Simulation summary

- Co2AuSn4 (space group R-3m): PBEsol (remark: without LO-TO splitting) top zone-centre optical mode 209 cm-1